Calculated properties

Ta5S8 in C2/m was studied in r²SCAN+rVV10, where its ΔEf equals -1.22 eV per atom.
Within r²SCAN, TcMo2Nb in Pmmm (spin-paired calculation) is found to have a ΔEf of -0.15 eV per atom.